GaB<sub>5</sub>N<sub>3</sub>P<sub>3</sub> (#38) by r2SCAN+D3(BJ) -> enthalpy of formation 0.0 eV/atom
ε-tungsten semicarbide, biaxially strained by +1.5% in the (0001) plane by r2SCAN -> ε<sub>zz</sub> (z normal to the (0001) plane) -1.499 %
ZrReS<sub>3</sub>Te (#156) by PBE+D3(BJ) -> a 3.398 Å, lattice constant c 12.49 Å, ρ<sub>calc</sub> 6.664 g/cc, mean nearest-neighbor separation 2.531 Å
GeSi<sub>2</sub>N<sub>4</sub> (#6), pressure: 1.5 GPa by HSE06@PBE -> computed bandgap 5.3 eV